| formula | symmetry | system | theory | remark | result |
|---|---|---|---|---|---|
| As1 B1 | F-43m | in biaxial tension in (110), equal strains in the plane, free along its normal | PBEsol | not checked against measurements | theoretical strength σ_th under biaxial loading (first maximum of true stress vs. strain) 27.5 GPa; nominal equibiaxial strain at the stress maximum 16 % |
| InAs | F-43m | in biaxial tension in (111), equal strains in the plane, free along its normal | HSE06 on r2SCAN geometries | not checked against measurements | ideal strength under biaxial loading estimated at the strain where the r2SCAN stress–strain curve peaks 10.3 GPa |